Calculated properties

Calculations on Ti₂NbVO₈ (Imm2, orthorhombic) with r²SCAN yield a largest on-site spin moment of 1.551 Bohr magnetons, a density of states within about 0.4 eV of the Fermi energy of 0.252 states/eV per atom and a spin polarization near EF of 95.00 %.

With HSE, we obtain for the (101) surface plane of Mn₂Co₄Ga₂C (I4/mmm, tetragonal) (12.6 Å thick film) a largest on-site spin moment of 3.509 Bohr magnetons.

Calculations on the (001) surface plane of chromium disilicide (CrSi₂) (Fddd, orthorhombic) (10.5 Å thick film) with GGA-PBEsol yield a largest on-site spin moment of 1.411 Bohr magnetons.

Calculations on a sheet of Ti2VSn2S10 (C2/m) (1 layer) with r²SCAN yield a largest on-site spin moment of 1.044 Bohr magnetons.

Calculations on Cu₂Cr₃SbSe₈ (R3̄m, rhombohedral) with HSEsol yield a largest on-site spin moment of 3.119 Bohr magnetons.

With LDA, we obtain for K₂FeGeTe₄ (I4̄2m, tetragonal) a largest on-site spin moment of 3.274 Bohr magnetons.

With r²SCAN, we obtain for Tl₃FeCl₅ (Fmmm, orthorhombic) a largest on-site spin moment of 3.469 Bohr magnetons.

With LDA, we obtain for the (11-20) surface of RbMnVCl6 (P312) (6.3 Å film) a largest on-site spin moment of 4.277 Bohr magnetons.